With r²SCAN, we obtain for the (11-26) surface plane of Be10O7N2 in No. 160 a surface energy of 1.82 J/m².
Calculations on the (10-10) surface plane of Dy6Ga3Sn7 in No. 174 with r²SCAN yield a surface energy of 0.82 J/m².